DFT results

When an O atom (bonded to 2 In and 1 Zn; 3.13 Å from the defect) at an O vacancy (charge +2; the missing O was bonded to 2 In and 1 Ga; nearest metals In at 1.9 Å, In at 2.5 Å, Ga at 2.7 Å, Ga at 3.4 Å and In at 3.8 Å) in a-InGaZnO4 (low density, 4.75 g/cc) is calculated with LAK on r²SCAN geometries (remark: such values missed their lab check; a learned potential made the glass; the sign means little, as η is near 1), the quadrupole coupling C_Q of ¹⁷O is 4.67 MHz.